Simulation summary

Cl/Mo(110) at a coverage of 4.8 atoms/nm², recoil ejection of MoCl2 from the surface, MoCl2 with its shared ligands kicked outward normal to the surface, its Mo bonded to 10 surface Mo atoms and its Cl atoms making 4 bonds to surface Mo, Mo 1.82 Å under the uppermost atom, 0.84 nm², 0 K, one run at 9.885 eV recoil | r2SCAN molecular dynamics | normal kinetic energy of MoCl2 at 197.96 fs: 0.61 eV | normal kinetic energy of MoCl2 at 264.94 fs: 0.40 eV